{"formula": "(001) intermetallic CoCu2 surface", "sg": "I4/mmm, No. 139", "case": "film 5.5 angstroms in thickness", "xc": "PET-OMat-S (machine-learned potential)", "surface energy [J/m²]": 1.60}
{"formula": "Sr3CrN3 (strontium chromium nitride)", "sg": "P63/m, No. 176", "case": "(0001) facet, film 10.5 angstroms in thickness", "xc": "GGA-PBE", "remark": "doubtful", "surface energy [J/m²]": 0.61}
{"formula": "(110) intermetallic TiIn surface", "sg": "P4/mmm, No. 123", "case": "film 10.5 angstroms in thickness", "xc": "GGA-PBEsol", "surface energy [J/m²]": 1.39}
{"formula": "(110) intermetallic AgCuAl2 surface", "sg": "P4mm, No. 99", "case": "film 6.0 angstroms in thickness", "xc": "DFT-LDA", "surface energy [J/m²]": 1.28}
{"formula": "(0001) intermetallic WSn2 surface", "sg": "P6222, No. 180", "case": "film 15.0 angstroms in thickness", "xc": "r²SCAN", "surface energy [J/m²]": 0.96}
{"formula": "ilmenite-type MgSnO3", "sg": "R-3", "case": "(11-20) surface, 10.6 Å film", "xc": "GGA-PBEsol", "surface energy [J/m²]": 1.61}
{"formula": "(110) intermetallic FePt2Ni surface", "sg": "Pmmm, No. 47", "case": "film 8.6 angstroms in thickness", "xc": "optB88-vdW", "remark": "doubtful: it includes the strain energy of another functional's geometry", "surface energy [J/m²]": 2.05}
{"formula": "ZrTi4N5 (zirconium titanium nitride)", "sg": "I4/m, No. 87", "case": "(001) facet, film 8.7 angstroms in thickness", "xc": "GGA-PBEsol", "remark": "doubtful: it includes the strain energy of another functional's geometry", "surface energy [J/m²]": 1.52}
{"formula": "ThSb2 (thorium antimonide)", "sg": "P4/nmm, No. 129", "case": "(100) facet, film 10.9 angstroms in thickness", "xc": "GGA-PBEsol", "surface energy [J/m²]": 1.17}
{"formula": "(010) m-HfO2 surface", "case": "film 7.8 angstroms in thickness", "xc": "GGA-PBE", "remark": "doubtful: the cell's symmetry or starting geometry may have kept it from a lower structure", "surface energy [J/m²]": 2.43}
{"formula": "(001) Al surface", "sg": "Fm-3m, No. 225", "case": "film 4.0 angstroms in thickness", "xc": "DFT-LDA", "surface energy [J/m²]": 1.16, "measured": "Al (fcc, Fm-3m): mean surface energy 1.14 J/m²"}
{"formula": "(110) zinc-blende AlP surface", "sg": "F-43m, No. 216", "case": "film 5.8 angstroms in thickness", "xc": "GGA-PBEsol", "surface energy [J/m²]": 1.06}
{"formula": "ZrTiC2 (zirconium titanium carbide)", "sg": "R-3m, No. 166", "case": "(11-20) facet, film 6.4 angstroms in thickness", "xc": "GGA-PBEsol", "surface energy [J/m²]": 3.45}
{"formula": "Mg3P2 (magnesium phosphide)", "sg": "P-3m1, No. 164", "case": "(11-20) facet, film 10.3 angstroms in thickness", "xc": "GGA-PBEsol", "surface energy [J/m²]": 0.96}
{"formula": "Co", "sg": "Fm-3m", "case": "(111) surface, 10.1 Å film", "xc": "RPBE", "surface energy [J/m²]": 1.90, "measured": "Co (Fm-3m): mean surface energy 2.282 J/m² (high temperature, near melting point)"}
{"formula": "BaSrF4 (barium strontium fluoride)", "sg": "P4/nmm, No. 129", "case": "(100) facet, film 6.3 angstroms in thickness", "xc": "PET-MAD-S 1.6 (machine-learned potential)", "surface energy [J/m²]": 0.59}
{"formula": "TiNbSi4 (titanium niobium silicide)", "sg": "F222, No. 22", "case": "(110) facet, film 8.3 angstroms in thickness", "xc": "r2SCAN+SOC", "remark": "doubtful: it includes the strain energy of another functional's geometry", "surface energy [J/m²]": 2.48}
{"formula": "(11-20) intermetallic NiAg surface", "sg": "P-6m2, No. 187", "case": "film 9.6 angstroms in thickness", "xc": "EAM (force field)", "surface energy [J/m²]": 1.15}
{"formula": "Ba2S3 (barium sulfide)", "sg": "I41md, No. 109", "case": "(110) facet, film 8.6 angstroms in thickness", "xc": "PET-MAD-S 1.6+D3(BJ) (machine-learned potential)", "surface energy [J/m²]": 0.60}
{"formula": "WMo", "sg": "Cmmm", "case": "(010) surface, 11.1 Å film", "xc": "DFT-LDA", "remark": "doubtful: it includes the strain energy of another functional's geometry", "surface energy [J/m²]": 3.42}
{"formula": "(111) Cu surface", "sg": "Fm-3m, No. 225", "case": "film 12.4 angstroms in thickness", "xc": "LDA (VWN)", "remark": "doubtful: it includes the strain energy of another functional's geometry", "surface energy [J/m²]": 1.80, "measured": "Cu (Fm-3m): mean surface energy 1.6 J/m² (solid just below melting point, approximate)"}
{"formula": "PdNiSi2 (palladium nickel silicide)", "sg": "P21/m, No. 11", "case": "(001) facet, film 5.9 angstroms in thickness", "xc": "GGA-PBEsol", "remark": "doubtful: it includes the strain energy of another functional's geometry", "surface energy [J/m²]": 2.03}
{"formula": "(11-20) AlInPSb surface", "sg": "R3m, No. 160", "case": "film 8.5 angstroms in thickness", "xc": "PET-MAD-S 1.6 (machine-learned potential)", "surface energy [J/m²]": 0.62}
{"formula": "(001) fcc Ni surface", "case": "film 6.9 angstroms in thickness", "xc": "EAM (force field)", "surface energy [J/m²]": 1.57, "measured": "Ni (Fm-3m): mean surface energy 2.28 J/m² (crystal-vapor)"}